Computed values

PBE0 predicts that KPSSe (No. 9) has a volume of 30.2 Å³/atom.
vdW-DF3-opt2 predicts that AgK₂O₄Sb (No. 82) (biaxial ε_∥ = -2%, (001) plane) has a volume of 18.0 Å³/atom.
r2SCAN+D3(BJ) gives AlPSSi (No. 156) a volume of 21.1 Å³/atom.
OFR2 predicts that AgInSb (No. 129) has a volume of 24.7 Å³/atom.
MACE-MPA-0 (machine-learned potential) gives CN₄Nb₅ (No. 187) a volume of 11.1 Å³/atom.
PET-OMat-S (machine-learned potential) gives MgCd3S2Se2 (R3m) a volume of 27.2 Å³/atom.
PBEsol predicts that Ta5NbC4 (P4/m) has a volume of 11.8 Å³/atom.
TM predicts that C₄HfNb₂V (No. 123) has a volume of 10.9 Å³/atom.